Calculations on holes in Ba2YGaTe5 in Cmc21 with HSE06 + spin-orbit coupling yield a Seebeck coefficient at 300 K (doping 1e+18 per cm³) of 411 μV/K, a Seebeck coefficient at 300 K (doping 1e+19 per cm³) of 227 μV/K, a Seebeck coefficient at 300 K (doping 1e+20 per cm³) of 103 μV/K and a Seebeck coefficient at 300 K (doping 1e+21 per cm³) of 19 μV/K.
Calculations on monoclinic La2GaAlO6 in C2/m, No. 12 (calculated at 600 K) with r²SCAN yield a cubic forces at classical thermal displacements percent of harmonic of 18, a four phonon percent of heat carrying phonons scattering of 18 and a tunnelling percent of conductivity of 28.
Calculations on Cs2Te2 in Pbam with HSE06 + spin-orbit coupling yield a undoped Seebeck coefficient with scattering by density of states (900 K) of 252 μV/K.
Calculations on Zr3N2 in Immm with r²SCAN (remark: without LO-TO splitting) yield a highest zone-center phonon of 518 cm-1.
With r²SCAN, we obtain for monoclinic K3Rh(C2O4)2Cl2·4H2O in C2/m, No. 12 a vibrational free energy (50 K) of 145 meV/atom, a vibrational free energy (100 K) of 143 meV/atom, a vibrational free energy (200 K) of 132 meV/atom, a vibrational free energy (298 K) of 115 meV/atom, a vibrational free energy (600 K) of 33 meV/atom and a vibrational free energy (1000 K) of -122 meV/atom.
Calculations on hole carriers in trigonal Ba3Y2WO9 in P-3m1, No. 164 with r2SCAN + spin-orbit coupling yield a Seebeck coefficient at 900 K (doping 1e+18 per cm³) of 846 μV/K, a Seebeck coefficient at 900 K (doping 1e+19 per cm³) of 647 μV/K, a Seebeck coefficient at 900 K (doping 1e+20 per cm³) of 450 μV/K and a Seebeck coefficient at 900 K (doping 1e+21 per cm³) of 256 μV/K.
With HSE06 + spin-orbit coupling, we obtain for electron carriers in beta-MgCl2 a Seebeck coefficient at 300 K (doping 1e+18 per cm³) of -367 μV/K, a Seebeck coefficient at 300 K (doping 1e+19 per cm³) of -180 μV/K and a Seebeck coefficient at 300 K (doping 1e+20 per cm³) of -52 μV/K.
With HSE06 + spin-orbit coupling, we obtain for hole carriers in orthorhombic SrNb2O6 in Pbam, No. 55 a Seebeck coefficient at 600 K (doping 1e+18 per cm³) of 766 μV/K, a Seebeck coefficient at 600 K (doping 1e+19 per cm³) of 567 μV/K, a Seebeck coefficient at 600 K (doping 1e+20 per cm³) of 370 μV/K and a Seebeck coefficient at 600 K (doping 1e+21 per cm³) of 181 μV/K.
Calculations on monoclinic Rb2SiS3 in C2/m, No. 12 (calculated at 300 K) with r2SCAN+rVV10 yield a frequency below which heat is carried (50%) of 35 cm-1 and a frequency below which heat is carried (90%) of 101 cm-1.
With r²SCAN, we obtain for Ga8As7P in F-43m a mean phonon frequency (Ga) of 177 cm-1, a mean phonon frequency (As) of 189 cm-1 and a mean phonon frequency (P) of 302 cm-1.
Calculations on orthorhombic LaP3O9 in C2221, No. 20 with r²SCAN yield an electron Frohlich coupling of 16.5 and a mean longitudinal polar phonon of 57 meV.
Calculations on rhombohedral RbScO2 in R-3m, No. 166 with r²SCAN yield a highest phonon frequency of 601 cm-1, a highest longitudinal phonon frequency at gamma of 601 cm-1, a mean phonon frequency of 284 cm-1, a Debye temperature of the mean phonon frequency of 545 K, a widest phonon gap of 0 cm-1 and a zero point energy of 52.8 meV/atom.
With r2SCAN + spin-orbit coupling, we obtain for electron carriers in cubic Ca6ZrO8 in Fm-3m, No. 225 a Seebeck coefficient at 600 K (doping 1e+18 per cm³) of -654 μV/K, a Seebeck coefficient at 600 K (doping 1e+19 per cm³) of -456 μV/K, a Seebeck coefficient at 600 K (doping 1e+20 per cm³) of -262 μV/K and a Seebeck coefficient at 600 K (doping 1e+21 per cm³) of -98 μV/K.
With r²SCAN, we obtain for La(BF4)3 in P63/m a mean longitudinal polar phonon of 54 meV.
Calculations on monoclinic CuScTe2 in C2/m, No. 12 with r2SCAN + spin-orbit coupling (remark: The undoped crystal's own electrons and holes change the coefficient by 10 μV/K or more up to 10¹⁸ per cm³ at 300 K, up to 10¹⁹ at 600 K and up to 10²⁰ at 900 K, and the second set's often at heavier doping and lower temperature too. Those values hang on the gap, and on giving electrons and holes the same relaxation time. r2SCAN usually makes a gap too narrow. HSE06 gives these bands a gap of 0.48 eV) yield a undoped Seebeck coefficient (best conducting, 300 K) of 67 μV/K, a undoped Seebeck coefficient (best conducting, 600 K) of -36 μV/K, a undoped Seebeck coefficient (best conducting, 900 K) of -25 μV/K, a undoped Seebeck coefficient (second, 300 K) of 47 μV/K, a undoped Seebeck coefficient (second, 600 K) of 164 μV/K and a undoped Seebeck coefficient (second, 900 K) of 41 μV/K.
Calculations on CaPdIn in Pnma with r²SCAN yield a resistivity at 300 K (a) of 22 μΩ cm, a resistivity at 300 K (b) of 13 μΩ cm and a resistivity at 300 K (c) of 24 μΩ cm.